Computed values

* Ta/N co-substituted anatase TiO₂ with 1 Ta on the Ti sublattice and 1 N on the O sublattice per 8 f.u., lowest arrangement found, stress-free, space group Cm, the ideal anatase cell's axes a ≤ b, single domain at 0 K and fixed strain: r2SCAN+rVV10 with PBEsol's Born charges and ε∞ (remark: this method missed its lab check) ⟨ε_s⟩ 49.5, static dielectric tensor component ε_aa 55.5, static permittivity ε_b 66.3, static relative permittivity along the c axis 26.6
* polar orthorhombic (Pca21) ZrO2 with Gd on 6.25% of the cation sites, Ge on 3.12% of the cation sites and compensating vacancies on 1.56% of the O sites, stress-free, one quasi-random Zr29Gd2GeO63 cell: r2SCAN+rVV10 mean static relative permittivity at constant strain 27.3, static dielectric constant for E ∥ a (long axis), clamped cell 21.8, clamped static relative permittivity along b 28.0, ε_33^S (static, polar axis c) 32.2
* tetragonal P42/nmc ZrO₂ with Er substituting 6.25% of the cation sites and charge-compensating vacancies on 1.56% of the O sites, clamped to the polar phase's (111) plane at -2% biaxial strain, in its own lowest orientation, one quasi-random Zr30Er2O63 cell: PBEsol (remark: the same calculation in r2SCAN+rVV10 missed its lab check) mean static relative permittivity at constant strain 38.0, clamped out-of-plane static dielectric constant, with the fourfold axis tilted about 55° from the normal 44.7, lowest principal static dielectric constant at constant strain 21.9, intermediate principal value of the clamped static dielectric tensor 37.8, largest principal static dielectric constant at fixed strain 54.3
* tetragonal P42/nmc Hf₀.₅Zr₀.₅O₂ with Er substituting 6.25% of the cation sites and charge-compensating vacancies on 1.56% of the O sites, clamped to the polar phase's (111) plane at 0% biaxial strain, in its own lowest orientation, one quasi-random Hf15Zr15Er2O63 cell: LDA (remark: the same calculation in r2SCAN+rVV10 missed its lab check) mean static relative permittivity at constant strain 39.1, clamped out-of-plane static dielectric constant, with the fourfold axis tilted about 55° from the normal 37.4, lowest principal static dielectric constant at constant strain 22.1, intermediate principal value of the clamped static dielectric tensor 44.0, largest principal static dielectric constant at fixed strain 51.2
* Ca-alloyed RP Sr₂TiO₄ (1 Sr → Ca per 4 f.u.), stress-free, space group Cm, the ideal Ruddlesden-Popper cell's axes a ≤ b, single domain at 0 K and fixed strain: r2SCAN+rVV10 with PBEsol's Born charges and ε∞ (remark: this method missed its lab check; the cell is polar, so this may be a frozen ferroelectric's response) ⟨ε_s⟩ 53.2, static dielectric tensor component ε_aa 73.6, static permittivity ε_b 66.1, static relative permittivity along the c axis 19.9
* monoclinic (P21/c) HfO2 with Al on 6.25% of the cation sites and V on 6.25% of the cation sites, stress-free, one quasi-random Hf28Al2V2O64 cell: r2SCAN+rVV10 mean static relative permittivity at constant strain 20.0, lowest principal static dielectric constant at constant strain 15.2, intermediate principal value of the clamped static dielectric tensor 22.0, largest principal static dielectric constant at fixed strain 22.8
* monoclinic (P21/c) HfO2 with Eu on 12.5% of the cation sites and compensating vacancies on 3.12% of the O sites, stress-free, one quasi-random Hf28Eu4O62 cell: LDA mean static relative permittivity at constant strain 17.5, lowest principal static dielectric constant at constant strain 15.0, intermediate principal value of the clamped static dielectric tensor 18.0, largest principal static dielectric constant at fixed strain 19.5
* Sr-doped m-ZrO₂ (P21/c), 3.12 cat% Sr, with 1.56% compensating O vacancies, clamped to the polar phase's (001) plane at +3% biaxial strain, in its own lowest orientation, one quasi-random Zr31SrO63 cell: r2SCAN (remark: not checked against measurements) mean static relative permittivity at constant strain 20.8, static permittivity normal to the film at fixed strain, with its long axis in the film's plane and its twofold axis in the film's plane 22.5, direction-averaged optical permittivity 4.77, lowest principal static dielectric constant at constant strain 17.8, intermediate principal value of the clamped static dielectric tensor 22.0, largest principal static dielectric constant at fixed strain 22.6
* monoclinic (P21/c) HfO2 with Al on 6.25% of the cation sites and compensating vacancies on 1.56% of the O sites, clamped to the polar phase's (001) plane at -1% biaxial strain, in its own lowest orientation, one quasi-random Hf30Al2O63 cell: r2SCAN+rVV10 (remark: not checked against measurements) mean static relative permittivity at constant strain 16.9, static κ normal to the film at fixed strain, long axis out-of-plane, 2-fold axis in-plane 14.7, direction-averaged optical permittivity 4.51, lowest principal static dielectric constant at constant strain 14.2, intermediate principal value of the clamped static dielectric tensor 17.8, largest principal static dielectric constant at fixed strain 18.5
* Sn-substituted perovskite SrTiO₃ (3 Sn on Ti sites per 8 formula units), one quasi-random cell, stress-free, space group P1, pseudocubic axes a ≤ b ≤ c, single domain at 0 K and fixed strain: r2SCAN+rVV10 with PBEsol's Born charges and ε∞ (remark: this method missed its lab check; a very soft mode makes the permittivity uncertain along one axis; functionals disagree over twofold along one direction; functionals disagree on how polar it is; the cell is polar, so this may be a frozen ferroelectric's response; omits the quantum motion that keeps real SrTiO3 non-polar) ⟨ε_s⟩ 92.9, static dielectric tensor component ε_aa 112, static permittivity ε_b 124, static relative permittivity along the c axis 43.6
* tetragonal P42/nmc Hf₀.₅Zr₀.₅O₂ with Al substituting 12.5% of the cation sites and charge-compensating vacancies on 3.12% of the O sites, clamped to the polar phase's (001) plane at 0% biaxial strain, in its own lowest orientation, one quasi-random Hf14Zr14Al4O62 cell: PBEsol (remark: the same calculation in r2SCAN+rVV10 missed its lab check; the tetragonal cell is distorted, and is tetragonal only on average) mean static relative permittivity at constant strain 27.1, static κ normal to the film at fixed strain, in-plane fourfold axis 31.0, lowest principal static dielectric constant at constant strain 22.1, intermediate principal value of the clamped static dielectric tensor 27.5, largest principal static dielectric constant at fixed strain 31.7
* cation-codoped polar orthorhombic HfO₂ containing La (6.25% of cation sites) and Ta (6.25% of cation sites), (001) film at -2% biaxial strain, one quasi-random Hf28La2Ta2O64 cell: r2SCAN+rVV10 (remark: not checked against measurements) mean static relative permittivity at constant strain 21.4, film k value (static, out-of-plane, fixed strain) 22.6, direction-averaged optical permittivity 4.81, static dielectric constant for E ∥ a (long axis), clamped cell 18.8, clamped static relative permittivity along b 22.7, ε_33^S (static, polar axis c) 22.6
* tetragonal P42/nmc ZrO₂ with Ba substituting 3.12% of the cation sites and charge-compensating vacancies on 1.56% of the O sites, clamped to the polar phase's (111) plane at +2% biaxial strain, in its own lowest orientation, one quasi-random Zr31BaO63 cell: LDA (remark: the same calculation in r2SCAN+rVV10 missed its lab check; the tetragonal cell is distorted, and is tetragonal only on average) mean static relative permittivity at constant strain 39.7, clamped out-of-plane static dielectric constant, with the fourfold axis tilted about 55° from the normal 41.0, lowest principal static dielectric constant at constant strain 25.6, intermediate principal value of the clamped static dielectric tensor 33.8, largest principal static dielectric constant at fixed strain 59.5
* ZrO₂ in the polar orthorhombic (Pca2₁) phase with anion-site N (3.12%) and compensating vacancies on 1.56% of the O sites, (111) film at 0% biaxial strain, Zr32O61N2 cell: r2SCAN (remark: not checked against measurements) mean static relative permittivity at constant strain 25.8, film k value (static, out-of-plane, fixed strain) 26.3, direction-averaged optical permittivity 5.12, static dielectric constant for E ∥ a (long axis), clamped cell 22.1, clamped static relative permittivity along b 27.1, ε_33^S (static, polar axis c) 28.1
* anatase TiO2 with 3 Ce for Ti in 8 formula units, one quasi-random cell, stress-free, space group P1, the ideal anatase cell's axes a ≤ b, single domain at 0 K and fixed strain: PBEsol (remark: the same calculation in r2SCAN+rVV10 missed its lab check; the anatase cell is probably only metastable; the anatase cell is partly reconstructed; functionals give different forms of the anatase cell; functionals disagree on how polar it is) ⟨ε_s⟩ 28.6, static dielectric tensor component ε_aa 24.8, static permittivity ε_b 24.3, static relative permittivity along the c axis 36.6
* rutile-type TiO₂ with 2 La and 1 W substituted on the Ti sublattice per 8-formula-unit cell, lowest arrangement found, stress-free, space group P1, the ideal rutile cell's axes a ≤ b, single domain at 0 K and fixed strain: r2SCAN+rVV10 with PBEsol's Born charges and ε∞ (remark: this method missed its lab check; the rutile cell is partly reconstructed; undoped rutile TiO2 comes out much too soft) ⟨ε_s⟩ 27.0, static dielectric tensor component ε_aa 29.1, static permittivity ε_b 30.4, static relative permittivity along the c axis 21.4
* m-HfO₂ (space group P21/c) with substitutional Y at 6.25% and Si at 3.12% of cation sites plus charge-compensating vacancies at 1.56% of O sites, stress-free, one quasi-random Hf29Y2SiO63 cell: LDA mean static relative permittivity at constant strain 17.3, lowest principal static dielectric constant at constant strain 14.7, intermediate principal value of the clamped static dielectric tensor 17.4, largest principal static dielectric constant at fixed strain 19.8
* rock-salt MgO with 4 Be for Mg in 16 formula units, one quasi-random cell, (001) film clamped to the lattice of TiN, space group P1, pseudocubic axes a ≤ b, single domain at 0 K and fixed strain: LDA (remark: the same calculation in r2SCAN+rVV10 missed its lab check; r2SCAN+rVV10 misses the rise in permittivity seen in real (Be,Mg)O films) ⟨ε_s⟩ 9.97, out-of-plane static dielectric constant 9.25, static dielectric tensor component ε_aa 10.1, static permittivity ε_b 10.5, static relative permittivity along the c axis 9.29
* monoclinic (P21/c) ZrO2 with Y on 6.25% of the cation sites, compensating vacancies on 1.56% of the O sites and uncompensated vacancies on 1.56% of the O sites, stress-free, one quasi-random Zr30Y2O62 cell: r2SCAN (remark: not checked against measurements) mean static relative permittivity at constant strain 19.8, direction-averaged optical permittivity 4.95, lowest principal static dielectric constant at constant strain 16.9, intermediate principal value of the clamped static dielectric tensor 20.3, largest principal static dielectric constant at fixed strain 22.2
* P42/nmc tetragonal Hf₀.₅Zr₀.₅O₂ containing 6.25% indium and 6.25% tantalum on the metal sites, stress-free, one quasi-random Hf14Zr14In2Ta2O64 cell: r2SCAN (remark: the same calculation in r2SCAN+rVV10 missed its lab check) mean static relative permittivity at constant strain 72.9, lowest principal static dielectric constant at constant strain 17.9, intermediate principal value of the clamped static dielectric tensor 96.6, largest principal static dielectric constant at fixed strain 104.1
* m-ZrO₂ (space group P21/c) with substitutional Al at 3.12% and Sc at 3.12% of cation sites plus charge-compensating vacancies at 1.56% of O sites, stress-free, one quasi-random Zr30AlScO63 cell: r2SCAN+rVV10 mean static relative permittivity at constant strain 19.5, lowest principal static dielectric constant at constant strain 16.4, intermediate principal value of the clamped static dielectric tensor 20.5, largest principal static dielectric constant at fixed strain 21.5
* Zr-alloyed RP Sr₃Ti₂O₇ (2 Ti → Zr per 2 f.u.), lowest arrangement found, stress-free, space group P21/m, the ideal Ruddlesden-Popper cell's axes a ≤ b, single domain at 0 K and fixed strain: r2SCAN+rVV10 with PBEsol's Born charges and ε∞ (remark: this method missed its lab check; functionals disagree on whether it's polar; its symmetry isn't settled) ⟨ε_s⟩ 45.6, static dielectric tensor component ε_aa 57.2, static permittivity ε_b 57.2, static relative permittivity along the c axis 22.6
* tetragonal (P42/nmc) ZrO2 with Ca on 3.12% of the cation sites and compensating vacancies on 1.56% of the O sites, clamped to the polar phase's (111) plane at -1% biaxial strain, in its own lowest orientation, one quasi-random Zr31CaO63 cell: r2SCAN (remark: the same calculation in r2SCAN+rVV10 missed its lab check) mean static relative permittivity at constant strain 56.7, clamped out-of-plane static dielectric constant, with the fourfold axis tilted about 55° from the normal 73.3, lowest principal static dielectric constant at constant strain 19.7, intermediate principal value of the clamped static dielectric tensor 52.8, largest principal static dielectric constant at fixed strain 97.7
* tetragonal P42/nmc HfO₂ with Fe substituting 6.25% of the cation sites and charge-compensating vacancies on 1.56% of the O sites, stress-free, one quasi-random Hf30Fe2O63 cell: PBEsol (remark: the same calculation in r2SCAN+rVV10 missed its lab check; the tetragonal cell is distorted, and is tetragonal only on average) mean static relative permittivity at constant strain 32.3, lowest principal static dielectric constant at constant strain 20.8, intermediate principal value of the clamped static dielectric tensor 31.2, largest principal static dielectric constant at fixed strain 44.9